## Pnma Ca2Sn(100) on P4/nmm NaMgAs(001)
r2SCAN+rVV10 results
ideal work of separation: 0.878 J m⁻²
shortest interatomic distance across the interface: 2.93 Å
interface dipole potential: 0.656 eV

## orthorhombic PdSi (011)/orthorhombic InVO<sub>4</sub> (011)
r2SCAN+rVV10 with HSE06 band edges results
remark: this method failed a lab check: a barrier's change between two metals on one substrate
Schottky barrier height for electrons: 1.56 eV
Schottky barrier height for holes: 3.09 eV

## Ti6InSb (Pm-3)
PBEsol results
magnetization M: 0.00 μB per atom

## monoclinic Cu<sub>2</sub>SiSe<sub>3</sub> (010) covered by cubic Gd<sub>2</sub>O<sub>3</sub> (110)
r2SCAN+rVV10 with HSE06 band edges results
remark: 4f levels left out
valence band offset ΔE<sub>v</sub> (positive if lower in the substrate): -3.08 eV
conduction band offset ΔE<sub>c</sub> (positive if lower in the substrate): 0.900 eV